DFT results

LaZn2 (space group P6/mmm, #191), shear strain of +0.75% between the [1-100] and [0001] directions; PBE+D3(BJ); density of states N(E) averaged over approximately EF ± 0.2 eV 0.829 states/eV per atom; average Fermi velocity 4.009 10⁵ m/s
ordered In0.5Ga0.5P0.5As0.5 (space group R3m, #160); MS2 (remark: doubtful: the gap is so narrow that the bands may be crossed or inverted); theoretical minimum direct energy gap 0.052 eV
Y2CrMnO6 (space group P-6m2, #187), (10-10) plane strained biaxially by +2.4%, remaining dimensions unchanged; PBE; mean NN distance 2.042 Å; shortest bond length from Y to its first coordination sphere 2.296 Å; longest Y bond length in the first coordination shell 2.329 Å
ordered Hf0.5Zr0.25Ti0.25N (space group P2/m, #10), (001) in-plane biaxial strain of +1%; PET-OMAD-S (machine-learned potential); strain energy per atom 2.795 meV/atom; half-trace of the in-plane stress tensor (compression negative) 4.039 GPa
W2CoAg (space group Pmmm, #47); LAK (remark: doubtful: it includes the strain energy of another functional's geometry); formation energy from the elements 0.67 eV per atom
BiSbSeTe2 (space group Cm, #8); PET-MAD-S 1.6+D3(BJ) (machine-learned potential); formation energy from the elements -0.25 eV per atom
Li2Y (space group Fd-3m, #227); SevenNet-l3i5 (machine-learned potential); formation energy from the elements 0.09 eV per atom
InAlN2 (space group P3m1), on the lattice of GaAlN2; PBEsol; theoretical band gap 1.49 eV [lab value: Al0.5In0.5N (alloy, wurtzite, P63mc): optical gap = 2.56 eV (film, sputtered on sapphire, degenerate n-type 10^20-10^21 cm-3, Burstein-Moss shifted)]